DFT results

tetragonal GeV₇ (I4/mmm, #139) by PET-OMat-S (machine-learned potential) → ΔHf -0.12 eV atom⁻¹
orthorhombic Co₄FeMnPt₆ (Pmm2, #25) by vdW-DF2 (remark: doubtful: it includes the strain energy of another functional's geometry) → ΔHf 0.02 eV atom⁻¹
tetragonal Fe₃Ni₁₂Pt (P4/mmm, #123) by r²SCAN+rVV10 → ΔHf -0.11 eV atom⁻¹
Mn2Au5Si (Pbam) by MS0 (remark: doubtful: it includes the strain energy of another functional's geometry) → ΔHf -0.14 eV atom⁻¹
rhombohedral Al₃O₇Sb (R3m, #160) by HSE06 → ΔHf -2.41 eV atom⁻¹
tetragonal BrO₄Y₃ (P4/mmm, #123) by MACE-MPA-0 (machine-learned potential) → ΔHf -3.34 eV atom⁻¹
trigonal Ba₃Mn₂O₉Sc (P3̄m1, #164) by r2SCAN → ΔHf -2.77 eV atom⁻¹
orthorhombic Pd₃Si₅Ta (Imm2, #44) by LAK (remark: doubtful: it includes the strain energy of another functional's geometry) → ΔHf 0.08 eV atom⁻¹
orthorhombic Hg₃S₄Zn (Amm2, #38), ordered Ima2 structure by HSE06 → ΔHf -0.38 eV atom⁻¹
trigonal S₄Se₄SnZr₃ (P3m1, #156) by r²SCAN+D3(BJ) → ΔHf -1.37 eV atom⁻¹
monoclinic Co₃NiS₄Se₄ (C2/m, #12) by r²SCAN+rVV10 → ΔHf -0.40 eV atom⁻¹
rhombohedral In₄NPSb₂ (R3m, #160) by PBEsol → ΔHf 0.14 eV atom⁻¹
NbWB2 (P1), P1 order with 55% unlike pairs by PBEsol (remark: doubtful: it relaxed to a cell whose proportions differ from the given one's by over 8%) → ΔHf -0.66 eV atom⁻¹
LiGaSe2 (Ibam) by rev-vdW-DF2 → ΔHf -0.82 eV atom⁻¹
tetragonal AgIn₂Pt₃ (P4/mmm, #123) by HSE06 (remark: doubtful: it includes the strain energy of another functional's geometry) → ΔHf -0.43 eV atom⁻¹
orthorhombic As₂Hg (Pna2₁, #33) by MACE-MPA-0 (machine-learned potential) → ΔHf 0.07 eV atom⁻¹
rhombohedral CuInO₆Si₂ (R3, #146) by PBEsol → ΔHf -2.06 eV atom⁻¹
Mg5Ni6Al (Immm) by HSE06 → ΔHf -0.26 eV atom⁻¹
monoclinic Pb₈S₅Se₃ (Cm, #8), ordered Cm structure with 50% unlike-atom pairs by PBEsol → ΔHf -0.54 eV atom⁻¹
BaFeGeO6 (P312) by r2SCAN → ΔHf -1.75 eV atom⁻¹
Cs4RuO4 (C2/m) by rSCAN (remark: doubtful: it includes the strain energy of another functional's geometry) → ΔHf -1.34 eV atom⁻¹
orthorhombic Ge₂Pd₅Y (Immm, #71) by PBEsol → ΔHf -0.69 eV atom⁻¹
orthorhombic Au₂Ba₄BiP (Pmmm, #47) by HSE06 → ΔHf -0.95 eV atom⁻¹
orthorhombic MgPb₂SSe₂ (Cmc2₁, #36) by LDA (remark: doubtful: it includes the strain energy of another functional's geometry) → ΔHf -0.84 eV atom⁻¹
trigonal Hf₂Se₆Te (P3̄1m, #162) by HSE06+D3(BJ) (remark: doubtful: it includes the strain energy of another functional's geometry) → ΔHf -1.00 eV atom⁻¹
Al7NP6 (I-4m2) by r2SCAN → ΔHf -0.76 eV atom⁻¹
AgBiTe2 (R-3m), started as R-3m by MS2 → ΔHf -0.14 eV atom⁻¹
rhombohedral Br₆InTl (R3̄, #148) by r2SCAN → ΔHf -0.87 eV atom⁻¹
triclinic C₁₀H₈Br₂Cl₂Bi₂Pt (P1̄, #2) by r²SCAN+D3(BJ) → ΔHf 0.09 eV atom⁻¹
tetragonal AuHg₄ (I4/mmm, #139) by HSE06 → ΔHf 0.08 eV atom⁻¹
YRu2Zn3 (P6/mmm) by PET-OMat-S (machine-learned potential) → ΔHf -0.19 eV atom⁻¹
tetragonal Mn₂NiW (P4/mmm, #123) by r²SCAN-L → ΔHf 0.03 eV atom⁻¹